Cd2Zn3O5 (I-4m2) was studied in PBEsol, where its enthalpy of formation equals -1.28 eV/atom.
Within r2SCAN, GeSi7 (P-43m) is found to have an enthalpy of formation of 0.00 eV/atom.
TaMoSe2Te2 (P-6m2) was studied in PBEsol (remark: doubtful: it includes the strain energy of another functional's geometry), where its enthalpy of formation equals -0.47 eV/atom.
Sn2Te3S (Cm) was studied in LAK (remark: doubtful: it includes the strain energy of another functional's geometry), where its enthalpy of formation equals -0.08 eV/atom.
Within PBEsol, SrHfNi2Sb2 (R3m) is found to have an enthalpy of formation of -0.67 eV/atom.
Within PET-OMat-S (machine-learned potential), BaTiGa4 (P6/mmm) is found to have an enthalpy of formation of -0.29 eV/atom.
ScInN2 (R3m) was studied in r2SCAN, where its enthalpy of formation equals -0.99 eV/atom.
Li2AuSb (F-43m) was studied in PBE+D3(BJ), where its enthalpy of formation equals -0.59 eV/atom.
Within PBE, ZrGeO4 (P-4m2) is found to have an enthalpy of formation of -2.28 eV/atom.
Within r²SCAN+rVV10, Ge2Sc2SeTe4 (Cm) is found to have an enthalpy of formation of -0.84 eV/atom.
Within PET-OMat-S (machine-learned potential), K3BaSe2Cl (P4/mmm) is found to have an enthalpy of formation of -1.55 eV/atom.
Within PW91, LiAsCr4O8 (Imm2) is found to have an enthalpy of formation of -1.99 eV/atom.